Task: estimate the transition-state theory on HSE06-D3(BJ)//r²SCAN+rVV10 result for the etch step (*Si)2(*SiH)SiH + H2O(g) → (*Si)2(*SiH)Si(OH) + H2(g) (H2O replacing H) on mono-H-terminated Si(100)-(2×1) (one H bonded to each dimer atom) (1.18 nm² slab cell) (remark: r2SCAN+rVV10 missed its lab check on barriers).
Answer: log10 of the rate of crossing the barrier in s⁻¹ (from the gas at 1 Torr, per free site, 25 °C) -20.6, log10 of the rate of crossing the barrier in s⁻¹ (from the gas at 1 Torr, per free site, 250 °C) -10.5, log10 of the rate of crossing the barrier in s⁻¹ (from the gas at 1 Torr, per free site, 600 °C) -5.1, log10 of the rate constant of crossing the barrier in s⁻¹ (from the adsorbed state, 25 °C) -14.5 and log10 of the rate constant of crossing the barrier in s⁻¹ (from the adsorbed state, 250 °C) -3.3